pyrochlore La2Ti2O7; hybrid DFT (HSE06); net magnetic moment: 0.0 μB per atom
CrTi2Se4 in C2/m; DFT (r2SCAN); net magnetic moment: 0.9 μB per atom
Sr2AlSbO6 in Fm-3m; DFT (r2SCAN); net magnetic moment: 0.0 μB per atom
orthorhombic SrVS3 in No. 36; DFT (r2SCAN) (remark: the magnetic order is undecided); net magnetic moment: 0.2 μB per atom
Ba5Ta4O15 in P-3m1; r²SCAN+rVV10; net magnetic moment: 0.0 μB per atom
tetragonal CuN3 in No. 141; HSE06+D3; net magnetic moment: 0.0 μB per atom
monoclinic Ni4Au2Si7 in No. 12; DFT (r2SCAN); net magnetic moment: 0.0 μB per atom
rhombohedral Ba3Sc4O9 in No. 166; r²SCAN+rVV10; net magnetic moment: 0.0 μB per atom
orthorhombic Ni4TiGeO8 in No. 71; r²SCAN+U; net magnetic moment: 0.0 μB per atom
rhombohedral CdInSbTe in No. 160; r²SCAN+rVV10; net magnetic moment: 0.0 μB per atom
Mn3N in P6322; DFT (r2SCAN); net magnetic moment: 0.0 μB per atom
Sr2La2O5 in C2/c; DFT (r2SCAN); net magnetic moment: 0.0 μB per atom
Ge2Te3 in P-1; DFT (r2SCAN); net magnetic moment: 0.0 μB per atom
rock-salt HfC; DFT (r2SCAN); net magnetic moment: 0.0 μB per atom
tetragonal RbAg2PO4 in No. 121; DFT (r2SCAN); net magnetic moment: 0.0 μB per atom
cubic Al3Si in No. 221; r²SCAN+rVV10; net magnetic moment: 0.0 μB per atom